- tetragonal MgBeO2 (I-42d, No. 122), temperature: 300: Boltzmann equation in r2SCAN orientation-averaged phonon thermal conductivity at 300 K from r²SCAN Boltzmann transport calculations 33.05 W/m·K, smallest eigenvalue of the κ_L tensor at 300 K (r2SCAN-BTE) 30.05 W/m·K, κ_ph anisotropy ratio (max/min, 300 K, r2SCAN-BTE) 1.15, ⟨Γ/ω⟩ (phonon BTE, r2SCAN, 300 K) 0.60 %, relative coherence contribution to the lattice thermal conductivity at 300 K (BTE, r2SCAN) 1.00 %
- rhombohedral ordered MnGe0.25Si0.75(3-1-21) (R3, No. 146): DFT-r2SCAN E_surf 1.64 J/m²
- rhombohedral Sc8ZrN6 (R-3, No. 148): DFT-r2SCAN minimum over directions of the r2SCAN phonon-limited resistivity ρ at 300 K 17.54 micro-ohm cm, phonon-limited resistivity–density product at 300 K 100.9 μΩ cm g/cm³
- trigonal mercury(II) selenide (P-3m1, No. 164): HSE06 with spin-orbit coupling energy gap E_g from HSE06 with spin-orbit interaction 0.06 eV, signed inversion gap at the HSE06 level (positive if normal, negative if inverted) 0.17 eV, topological energy gap from the HSE06 hybrid functional 0.00 eV
- cubic CdBi3 (Im-3m, No. 229): r2SCAN+rVV10 B_0 52 GPa
- orthorhombic Rh3Zn2Al (Cmmm, No. 65): DFT-r2SCAN density ρ 9.76 g/cm^3, energy above the convex hull of competing phases 2 meV/atom, atomization energy per atom 4.53 eV per atom, electronic density of states at the Fermi level N(E_F) 0.33 per eV per atom
- CuAlGe2P4 (I-4): DFT-r2SCAN calculated E_gap 1.08 eV
- rhombohedral Sr7CaTa6V2O24 (R32, No. 155), wavelength: 555, thickness: 200: r2SCAN, from the optical spectrum plasma frequency of the Drude term 2.05 eV
- monoclinic VB2O4 (C2/c, No. 15): r2SCAN+U shear elastic modulus 132 GPa, modulus of elasticity 325 GPa
- cubic IrPTe(100) (P213, No. 198): DFT-r2SCAN ionization potential (IP) 5.05 eV
- Cs3NdSb2O6 (P-3m1): a model fitted to full electron-phonon transport (PBEsol, on bands fitted to HSE06's) optimal orientation-averaged n-type S²σ from a model fitted to full e-ph matrix elements 3.5 μW/(cm K²)
- hexagonal trifluoramine (P63mc, No. 186): the Bethe-Salpeter equation for an X-ray absorption spectrum (on r2SCAN's bands) X-ray absorption cross section at the first maximum of the fluorine K edge from the Bethe–Salpeter equation 4.81 Mb